[PET-OMat-S (machine-learned potential)] Fe7Co2 in #164: lowest zone-centre optic mode frequency (negative when imaginary) = 141.8 1/cm
[optB88-vdW] MgHfZn2 in #225, point defect Au_Zn, 1 in 16 (remark: doubtful: it includes the strain energy of another functional's geometry): substitution energy = -0.85 eV
[HSE06+D3(BJ)] CaB2N4H16 in #12, point defect B_N⁰, 69-atom cell: computed max. energy gap near E_F = 6.063 eV, computed energy of the lowest unoccupied state relative to the highest occupied state = 6.063 eV
[PET-OMat-S (machine-learned potential)] MoVSe4 in #51, point defect Vac_Mo⁰, 24-atom cell, from the pure elements (remark: doubtful: it includes the strain energy of another functional's geometry): E_f = 4.04 eV
[HSE06] SrPtSb in #187 (remark: doubtful: it includes the strain energy of another functional's geometry): heat of formation = -1.08 eV atom⁻¹
[HISS] Ir3Ni5Si8 in #8, point defect Pd_Ir (6-fold site), 1 in 6: mean density of states in a window of roughly ±0.4 eV centred on E_F = 0.161 states/eV per atom
[PBEsol] In2Ga4P3Sb3 in #156, point defect V_P⁰ (next to 1 Ga and 3 In), 48-atom cell (remark: doubtful): M_tot per cell = 0.331 μB, maximum spin magnetic moment on a single atom = 0.037 μB
[r²SCAN+rVV10] MgLa2Y in #119, (100) surface plane, 4.9 Å film (remark: doubtful: it includes the strain energy of another functional's geometry): surface energy σ = 0.86 J m⁻²
[PET-MAD-S 1.6 (machine-learned potential)] CdSnAsSb in I212121: volume per atom = 31.5 Å³/atom
[TM] SrRu2GeP in I4mm, neutral Ge interstitial, 25-atom cell, from the pure elements (remark: doubtful: it includes the strain energy of another functional's geometry): E_f = 2.83 eV
[r²SCAN+SOC] CoNi2Se4 in #12, (001) surface plane, 15.9 Å film (remark: doubtful: it includes the strain energy of another functional's geometry): surface energy σ = 1.00 J m⁻²
[r2SCAN] MgBe2P2 in P-3m1, (11-20) surface, 7.3 Å film: E_vac − E_VBM = 5.16 eV